Calculated properties

With DD-RSH-CAM, we obtain for Cd-site C (C_Cd) in Mg3CdTe4 [#215] (an ordered alloy) a C–Mg nearest-neighbour bond length for charge -2 of 2.19 Å and a C off-site displacement, q = -2 of 2.23 Å.